Computed values

According to DFT (PBE), hexagonal BNi$_6$Pb$_2$ [P-62m, #189] has a crystal density of 10.49 g/cm³, an average distance from each atom to its closest neighbor of 2.281 Å, a lattice parameter a of 6.666 Å, a c lattice constant of 3.197 Å and an average nearest-neighbor distance at the 9-coordinate Pb site of 2.739 Å.